Simulation summary

Mo2CrPdN [P4/mmm] by HSE06 (remark: doubtful: it includes the strain energy of another functional's geometry) => E_form -0.10 eV per atom